Task: estimate the r²SCAN+rVV10 result for Cs2PuS3 (P21/m, monoclinic).
Answer: N_v at room temperature 5.7e+19 per cm³, VB1–VB2 splitting in the spin channel of the VBM 0.00 eV and separation of the valence-band edges of the two spin channels 0.53 eV

Task: estimate the r²SCAN+rVV10 result for Cs2VSe3 (Cmcm).
Answer: N_v at room temperature 1.3e+21 per cm³, VB1–VB2 splitting in the spin channel of the VBM 0.00 eV and separation of the valence-band edges of the two spin channels 0.11 eV

Task: estimate the r²SCAN+U result for Eu3FeO6 (Cmc21, orthorhombic).
Answer: N_v at room temperature 9.2e+19 per cm³, VB1–VB2 splitting in the spin channel of the VBM 0.07 eV and separation of the valence-band edges of the two spin channels 0.60 eV

Q: What does r²SCAN+rVV10 give for Ba2AlTiTe5 (Cmc21)?
A: The N_v at room temperature is 3.7e+20 per cm³, the VB1–VB2 splitting in the spin channel of the VBM is 0.00 eV and the separation of the valence-band edges of the two spin channels is 0.40 eV.